crystal  space group  case  method  result
Sr$_{6}$Ru$_{2}$ZnO$_{12}$  #12  (001)-plane biaxial strain: +2.4%, cell clamped out of plane  PBEsol  mean distance to the nearest neighbour 2.109 Å; shortest distance from Sr to its first shell of neighbours 2.421 Å; longest distance from Sr to its first shell of neighbours 2.970 Å
In$_{2}$Ga$_{5}$N$_{7}$  #119  (001)-plane biaxial strain: +1.6%, cell clamped out of plane  PBEsol  mean distance to the nearest neighbour 2.006 Å; shortest distance from Ga to its first shell of neighbours 1.979 Å; longest distance from Ga to its first shell of neighbours 1.987 Å
NbAg  #51  at the lattice parameters of NbRh  r²SCAN  mean distance to the nearest neighbour 2.760 Å; mean distance from the Ag site to its 12 nearest neighbours 2.812 Å
AuZn3  R-3m  on the lattice of AuAg3  PBE  mean distance to the nearest neighbour 2.924 Å; mean distance from the Zn site to its 12 nearest neighbours 2.932 Å
Fe$_{2}$Co$_{3}$Ag$_{3}$  #99  +2.4% strain along the [100] axis, no transverse cell relaxation  PBE  mean distance to the nearest neighbour 2.541 Å; shortest distance from Co to its first shell of neighbours 2.402 Å; longest distance from Co to its first shell of neighbours 2.794 Å
hcp elemental iron  #194  [1$\bar{1}$00], [11$\bar{2}$0] shear strain component = +2.25%  LDA  mean distance to the nearest neighbour 2.352 Å; shortest distance from Fe to its first shell of neighbours 2.352 Å; longest distance from Fe to its first shell of neighbours 2.430 Å
PbSnO$_{2}$  -  sheet, uniaxially strained by +0.75% along a shortest lattice vector  PBEsol  mean distance to the nearest neighbour 2.251 Å; height between the outermost atoms 2.383 Å; shortest distance from O to its first shell of neighbours 2.235 Å; longest distance from O to its first shell of neighbours 2.297 Å; transverse strain in the plane -0.762 %
Y$_{2}$GeMoS$_{8}$  #119  (001)-plane biaxial strain: -3%, cell clamped out of plane  PBEsol  mean distance to the nearest neighbour 2.264 Å; shortest distance from Mo to its first shell of neighbours 2.156 Å; longest distance from Mo to its first shell of neighbours 2.156 Å
Ba$_{2}$ZrTiSe$_{6}$  #164  at the lattice parameters of Ba$_{2}$ZrTiS$_{6}$  PBEsol  mean distance to the nearest neighbour 2.697 Å; mean distance from the Se site to its 2 nearest neighbours 2.564 Å
ZrSi$_{5}$N$_{8}$  #82  (001)-plane biaxial strain: +1.5%, cell clamped out of plane  LDA  mean distance to the nearest neighbour 1.763 Å; shortest distance from Si to its first shell of neighbours 1.711 Å; longest distance from Si to its first shell of neighbours 1.824 Å
ZnSe (zinc(II) selenide)  #186  at the lattice parameters of ZnS  PBEsol  mean distance to the nearest neighbour 2.319 Å; mean distance from the Se site to its 4 nearest neighbours 2.321 Å
CoNiTi$_{2}$O$_{6}$  #146  [1$\bar{1}$00], [11$\bar{2}$0] shear strain component = +4.5%  PBE  mean distance to the nearest neighbour 1.912 Å; shortest distance from Ni to its first shell of neighbours 2.036 Å; longest distance from Ni to its first shell of neighbours 2.122 Å
ReSSe  -  sheet  r²SCAN  mean distance to the nearest neighbour 2.420 Å; height between the outermost atoms 3.418 Å; lattice constant a 6.541 Å; lattice constant b 11.32 Å; mean distance from the Re site to its 6 nearest neighbours 2.464 Å
Cu$_{2}$MoS$_{4}$ (copper(I) tetrathiomolybdate)  -  sheet  PBEsol  mean distance to the nearest neighbour 2.244 Å; height between the outermost atoms 2.572 Å; lattice constant a 5.342 Å; mean distance from the Mo site to its 4 nearest neighbours 2.227 Å
NbZrCrN$_{3}$  #107  (001)-plane biaxial strain: +1%, cell clamped out of plane  PBE  mean distance to the nearest neighbour 2.094 Å; shortest distance from Zr to its first shell of neighbours 2.123 Å; longest distance from Zr to its first shell of neighbours 2.327 Å
PtS  P42/mmc  +3.6% shear strain between [110] and [001]  r²SCAN  mean distance to the nearest neighbour 2.319 Å; shortest distance from Pt to its first shell of neighbours 2.319 Å; longest distance from Pt to its first shell of neighbours 2.326 Å
CuTe2I  -  sheet  PBEsol  mean distance to the nearest neighbour 2.538 Å; height between the outermost atoms 3.371 Å; lattice constant a 5.210 Å; lattice constant b 8.322 Å; mean distance from the I site to its 2 nearest neighbours 2.598 Å
rhombohedral silver bismuth diselenide  #166  +3.6% strain along the [11$\bar{2}$0] axis, no transverse cell relaxation  PBEsol  mean distance to the nearest neighbour 2.834 Å; shortest distance from Se to its first shell of neighbours 2.791 Å; longest distance from Se to its first shell of neighbours 2.985 Å
WMoC$_{2}$  #25  +1.6% strain along the [010] axis, no transverse cell relaxation  r²SCAN  mean distance to the nearest neighbour 2.203 Å; shortest distance from W to its first shell of neighbours 2.194 Å; longest distance from W to its first shell of neighbours 2.211 Å
In$_{5}$Ga$_{3}$Se$_{5}$S$_{3}$  #6  (001)-plane biaxial strain: +3%, cell clamped out of plane  r2SCAN+D3(BJ)  mean distance to the nearest neighbour 2.522 Å; shortest distance from Ga to its first shell of neighbours 2.377 Å; longest distance from Ga to its first shell of neighbours 2.639 Å
PbMn5SeTe5  P3m1  on the lattice of PbMg5SeTe5  PBE  mean distance to the nearest neighbour 2.779 Å; mean distance from the Mn site to its 4 nearest neighbours 2.773 Å
NaLiTaNbO$_{6}$  #5  -1.5% strain along the [001] axis, no transverse cell relaxation  PBE  mean distance to the nearest neighbour 2.001 Å; shortest distance from Ta to its first shell of neighbours 1.960 Å; longest distance from Ta to its first shell of neighbours 2.052 Å
CrMoO6  -  sheet  PBE  mean distance to the nearest neighbour 1.745 Å; height between the outermost atoms 6.850 Å; lattice constant a 3.580 Å; lattice constant b 3.638 Å; mean distance from the Cr site to its 5 nearest neighbours 1.793 Å
TaNb$_{3}$C$_{4}$  #44  at the lattice parameters of TaNb$_{3}$N$_{4}$  r²SCAN  mean distance to the nearest neighbour 2.226 Å; mean distance from the C site to its 6 nearest neighbours 2.230 Å
Sr4Ti3O10  I4/mmm  +1.6% uniaxial strain along [100], other dimensions held  PBEsol  mean distance to the nearest neighbour 2.106 Å; shortest distance from O to its first shell of neighbours 1.939 Å; longest distance from O to its first shell of neighbours 1.985 Å
Al$_{4}$HfZrC$_{5}$  #160  (0001)-plane biaxial strain: +1.6%, cell clamped out of plane  PBE  mean distance to the nearest neighbour 2.112 Å; shortest distance from Al to its first shell of neighbours 1.957 Å; longest distance from Al to its first shell of neighbours 2.190 Å
Sc2Ge2Te5  P-3m1  +1.5% biaxial strain in the (0001) plane, other dimensions held  rev-vdW-DF2  mean distance to the nearest neighbour 2.935 Å; shortest distance from Te to its first shell of neighbours 2.857 Å; longest distance from Te to its first shell of neighbours 3.088 Å
Ga$_{5}$P$_{2}$As$_{3}$  #119  +1% strain along the [100] axis, no transverse cell relaxation  PBE  mean distance to the nearest neighbour 2.445 Å; shortest distance from Ga to its first shell of neighbours 2.413 Å; longest distance from Ga to its first shell of neighbours 2.484 Å
ScPb2NbO6  Pmm2  +4.5% shear strain between [010] and [001]  PBE  mean distance to the nearest neighbour 2.045 Å; shortest distance from Nb to its first shell of neighbours 1.810 Å; longest distance from Nb to its first shell of neighbours 2.040 Å
LiC  #71  (010)-plane biaxial strain: +3%, cell clamped out of plane  PBEsol  mean distance to the nearest neighbour 1.731 Å; shortest distance from C to its first shell of neighbours 1.260 Å; longest distance from C to its first shell of neighbours 1.260 Å
ScInSi$_{2}$O$_{7}$  #5  +3% strain along the [010] axis, no transverse cell relaxation  PBE  mean distance to the nearest neighbour 1.743 Å; shortest distance from Si to its first shell of neighbours 1.629 Å; longest distance from Si to its first shell of neighbours 1.664 Å
Ti$_{2}$HgC$_{2}$  #99  +1.5% strain along the [110] axis, no transverse cell relaxation  PBE  mean distance to the nearest neighbour 2.117 Å; shortest distance from Hg to its first shell of neighbours 2.242 Å; longest distance from Hg to its first shell of neighbours 2.242 Å